{"formula": "MgFe2SiP", "sg": "I4mm", "xc": "SevenNet-l3i5 (machine-learned potential)", "bulk modulus [GPa]": 158}
{"formula": "Cs2NaInBr4", "sg": "P2/m", "xc": "SevenNet-l3i5 (machine-learned potential)", "bulk modulus [GPa]": 13}
{"formula": "La2AuAl7", "sg": "#99", "xc": "hybrid DFT (HSE06)", "bulk modulus [GPa]": 82}
{"formula": "Al5P2As2Sb", "sg": "#44", "xc": "DFT (PBEsol)", "bulk modulus [GPa]": 73}
{"formula": "Sr2PdPtAs2", "sg": "#7", "xc": "MACE-MPA-0 (machine-learned potential)", "bulk modulus [GPa]": 64}
{"formula": "WZrO4", "sg": "#44", "xc": "DFT (PBEsol)", "bulk modulus [GPa]": 130}
{"formula": "CaLaCoCu", "sg": "#38", "xc": "MACE-MPA-0 (machine-learned potential)", "bulk modulus [GPa]": 43}
{"formula": "Ti2TaRh", "sg": "P4/mmm", "xc": "PET-OMat-S (machine-learned potential)", "bulk modulus [GPa]": 163}
{"formula": "CaTlSbBr3Cl3", "sg": "#1", "xc": "DFT (PBEsol)", "bulk modulus [GPa]": 15}
{"formula": "Sr2AuAs", "sg": "#160", "xc": "MACE-MPA-0 (machine-learned potential)", "bulk modulus [GPa]": 34}
{"formula": "AuPbSb", "sg": "F-43m", "xc": "DFT-LDA", "bulk modulus [GPa]": 75}
{"formula": "ordered Ir2Ge0.5Si0.5", "sg": "#123", "xc": "hybrid DFT (HSE06)", "bulk modulus [GPa]": 267}
{"formula": "Rb2ZrF6", "sg": "#225", "xc": "DFT (PBEsol)", "bulk modulus [GPa]": 15}
{"formula": "RuCuTi2", "sg": "Fm-3m", "xc": "PET-OMAD-S (machine-learned potential)", "bulk modulus [GPa]": 165}
{"formula": "Pt3S4Te2", "sg": "#12", "xc": "rVV10", "bulk modulus [GPa]": 45}
{"formula": "SiWO5", "sg": "#15", "xc": "SevenNet-0 (machine-learned potential)", "bulk modulus [GPa]": 70}
{"formula": "PdPtIn2", "sg": "#225", "xc": "hybrid DFT (HSE06)", "bulk modulus [GPa]": 145}
{"formula": "Hf3Ru2Co", "sg": "P4/mmm", "xc": "PET-OMat-S (machine-learned potential)", "bulk modulus [GPa]": 176}
{"formula": "KScSeTe", "sg": "#160", "xc": "MACE-MPA-0 (machine-learned potential)", "bulk modulus [GPa]": 34}
{"formula": "In3Sn2", "sg": "#164", "xc": "HSE03", "bulk modulus [GPa]": 39}
{"formula": "Ca3AlO", "sg": "#221", "xc": "SevenNet-0 (machine-learned potential)", "bulk modulus [GPa]": 60}
{"formula": "Na2LiAgBe4Sb4", "sg": "#12", "xc": "DFT (PBEsol)", "bulk modulus [GPa]": 40}
{"formula": "BaAu3Ga2", "sg": "#191", "xc": "DFT (PBEsol)", "bulk modulus [GPa]": 84}
{"formula": "ZrNiCuAl", "sg": "#216", "xc": "DFT (PBEsol)", "bulk modulus [GPa]": 155}